Calculated properties

Bi3 Sb1 Se6, V_Bi[0] center (site 2 of 3) in a sheet, 20-atom supercell
functional: DFT-LDA
remark: doubtful: the moment doesn't fit the electron count, so bands are partly filled on this k-mesh
net spin magnetization integrated over the cell: 0.761 μB
largest single-site spin moment (m_max): 0.110 μB

zinc-blende GaSb (110) (space group F-43m), 12.8 Å thick
functional: DFT-LDA
avg. NN distance r_NN: 2.614 angstrom
slab thickness between the outermost nuclei: 11.27 angstrom
closest atom–atom distance: 2.599 angstrom

SnGeSi4 (space group Cm)
functional: GGA-PBEsol
average DOS within approximately ±0.4 eV of the Fermi level: 0.047 states/eV per atom

dhcp Al (space group P63/mmc), (0001) surface, 4.7 Å film
functional: r²SCAN
surface energy σ: 0.84 J m⁻²
measured: Al (Fm-3m): mean surface energy 1.08 J/m² (polycrystal)

Al1 Ga1 In2 O6 (space group P-6m2), In_i[0] center, 30-atom supercell
functional: GGA-PBEsol
largest displacement magnitude among host-lattice atoms: 1.619 angstrom

Rh2 S3 (0001) (space group R-3c), 7.9 Å thick
functional: LAK
electron affinity (EA): 4.92 eV

Cu1 In1 Ni1 (11-20) (space group P3m1), 10.6 Å thick
functional: MACE-MPA-0 (machine-learned potential)
surface energy σ: 1.00 J m⁻²

Al5 W1 (space group P6322), Cd_Al center (site 2 of 3), 1 out of 30
functional: GGA-PBE
average DOS within approximately ±0.4 eV of the Fermi level: 0.194 states/eV per atom

Si7CGe6 (space group Cm), Ga substituting for Si (site 3 of 7), 7.14% Ga
functional: LAK
average DOS within approximately ±0.4 eV of the Fermi level: 0.109 states/eV per atom

Ge7 Si1 (space group P3m1), P_Si center, 1 out of 4
functional: GGA-PBE
lattice constant a: 4.062 angstrom
lattice constant c: 13.19 angstrom
⟨d_NN⟩ (dopant site, 4-fold coordination): 2.482 angstrom
change in average atomic volume: 0.375 %

Cd1 Mn1 Se2 (11-20) (space group R3m), 8.6 Å thick
functional: GGA-PBE
magnetic moment per atom: 1.25 μB per atom

Hf2 S6 Zr1 (space group C2/m), ultrathin sheet, 1 layer thick
functional: GGA-PBE
electron affinity (EA): 5.28 eV